DFT results

According to r2SCAN meta-GGA, the Al_Si defect (site 1 of 2) in SnSiGe2 (space group No. 115) (1 out of 8) has an energy of substitution of 0.10 eV.
According to MACE-MPA-0 (machine-learned potential), Mn substituting for Si in chalcopyrite MgSiAs2 (space group I-42d) (1 in 8) has an energy of substitution of 1.07 eV.
According to r²SCAN+SOC, the I_Te defect in ZrInTe (space group No. 129) (1 out of 8) has an energy of substitution of 0.42 eV.
At the DFT (PBEsol) level, the Hf_Zr defect in Zr2Pd9Ga (space group No. 123) (1 out of 4) shows an energy of substitution of -0.15 eV.
According to r2SCAN meta-GGA, the I_S defect (site 1 of 2) in GaPO2S2 (space group No. 1) (1 out of 12) has an energy of substitution of 2.01 eV.
According to HSE06 hybrid DFT, the Nb_Zr defect in Zr2MoFe3 (space group No. 166) (1 out of 12) (remark: doubtful: it includes the strain energy of another functional's geometry) has an energy of substitution of 0.35 eV.
According to optPBE-vdW, the P_As defect in Sc4AsTe3 (space group No. 65) (1 out of 4) has an energy of substitution of -0.46 eV.
At the DFT-LDA level, the Pd_Cu defect in SrCuAs (space group No. 194) (1 out of 8) (remark: doubtful: it includes the strain energy of another functional's geometry) shows an energy of substitution of -0.58 eV.
At the DFT-LDA level, Br substituting for As in wurtzite GaAs (space group P63mc) (1 in 24) (remark: doubtful: it includes the strain energy of another functional's geometry) shows an energy of substitution of 1.33 eV.
At the r2SCAN meta-GGA level, the Ga_Zn defect (site 2 of 2) in MgSnZn2O4 (space group No. 8) (1 out of 8) (remark: doubtful: it includes the strain energy of another functional's geometry) shows an energy of substitution of -0.17 eV.
According to MS1, the P_C defect (next to 2 Nb, 2 Ta and 2 Ti) in Ti2TaNbC4 (space group No. 139) (1 out of 16) (remark: doubtful: it includes the strain energy of another functional's geometry) has an energy of substitution of 1.85 eV.
According to HSE06 hybrid DFT, the C_N defect (4-fold site) in LaTaN2O (space group No. 11) (1 out of 12) has an energy of substitution of 4.21 eV.
According to DFT (PBEsol), the Ta_Cu defect in roquesite (copper indium sulfide) (1 out of 8) has an energy of substitution of 2.51 eV.
At the DFT (PBEsol) level, the In_Mo defect in MoAl5 (space group No. 167) (1 out of 8) shows an energy of substitution of 3.59 eV.
According to DFT (PBEsol), P substituting for As in BaNbNiAs2 (space group I-4m2) (1 in 10) has an energy of substitution of -0.43 eV.
At the r²SCAN+rVV10 level, the Zr_Hg defect in zinc blende mercury selenide (1 out of 16) (remark: doubtful) shows an energy of substitution of -1.43 eV.